Calculated properties

Calculations on the zinc-fluorine pair (ZnSn–FO) in cassiterite (O2Sn) (charge 0, spin 1/2, about Cs symmetry, nucleus: Sn with 6 O at 2.03 to 2.09 Å, 4.8 Å from the atom with the most spin, mean of 2 alike) with HSE06 (remark: the isotropic part lacks core polarization) yield a principal ¹¹⁹Sn hyperfine value (smallest in size) of 11.1 MHz, a principal ¹¹⁹Sn hyperfine value (middle in size) of 14.1 MHz and a principal ¹¹⁹Sn hyperfine value (largest in size) of 14.2 MHz.